We ran DFT (r2SCAN) on C40 NbSi2(0001) surface (t_film = 4.4 Å) and found that its density of states N(E) averaged over approximately EF ± 0.2 eV is 0.652 states/eV per atom.
We ran MACE-MPA-0 (machine-learned potential) on Cd8 Hg1 S2 Se10 Zn3 in P1, #1 and found that its E_form is -0.6 eV per atom.
We ran revPBE+D3(BJ) on a neutral vacancy on the Cd sublattice (site 1 of 2) in Ca1 Cd4 P4 Sr1 in C2/m, #12 (30-site supercell) and found that its calculated largest Eg near the Fermi energy is 0.938 eV and its calculated highest occupied to lowest unoccupied eigenvalue gap is 0.000 eV.
We ran PBE+D3(BJ) on a neutral vacancy on the W sublattice (site 1 of 3) in Nb1 S8 W3 in Pmm2, #25 (24-site supercell) and found that its mean radial displacement of the defect's first coordination shell (positive outward) is 0.021 Å and its maximum host-atom displacement Δr_max is 0.083 Å.
When a sheet of SnGeSe2 in P21/m (1 layer) is calculated with DFT (PBEsol), the calculated Eg (direct) is 1.105 eV.
We ran HSE06@PBE on the (110) surface of Na4H3F in P4/mmm (11.8 Å film) and found that its calculated Eg (direct) is 4.353 eV.
We ran DFT (PBE) on Al on the Sn site (site 2 of 2) in Ge1 O8 Si1 Sn2 in Cmm2, #35 (1 in every 4 substituted) (remark: doubtful) and found that its ΔE_sub is -2.1 eV.
When Al1 Ga1 In2 N4 in Cm, #8 is calculated with hybrid DFT (HSE06), the calculated E_gap is 1.8 eV.
When a neutral Te vacancy in Hf2ZrS5Te in P3m1 (36-atom cell, from the pure elements) is calculated with PBE+D3(BJ) (remark: doubtful), the ΔEf is 2.9 eV.
When Co1 Ge2 Pd1(001) surface in P21, #4 (t_film = 14.6 Å) is calculated with DFT (PBEsol), the surface energy γ is 0.9 J/m2.
We ran DFT (LDA) on a neutral vacancy on the Ga sublattice in Ga2 S2 Se2 Zn1 in Cmm2, #35 (28-site supercell) and found that its mean radial displacement of the defect's first coordination shell (positive outward) is -0.528 Å and its maximum host-atom displacement Δr_max is 0.825 Å.
We ran SevenNet-0 (machine-learned potential) on Hf1 Nb1 O8 Ta1 Ti1 in P-1, #2 and found that its incompressibility is 195 GPa.
When Co1 Ni4 Pt2 Ru1 Si8 in Cm, #8 is calculated with DFT (PBEsol), the volume is 13 Å^3/atom.
When substitutional P (site 1 of 2) in Sn in P63/mmc, #194 (with 3.12% phosphorus) is calculated with DFT (PBEsol), the density of states N(E) averaged over approximately EF ± 0.4 eV is 0.161 states/eV per atom.
We ran PET-OMat-S (machine-learned potential) on C3 Si1 in P-4m2, #115 and found that its volume is 8 Å^3/atom.
When the (11-20) surface of InAlBAs3 in P3m1 (3.9 Å film) is calculated with DFT (PBE), the ionisation energy is 5.4 eV.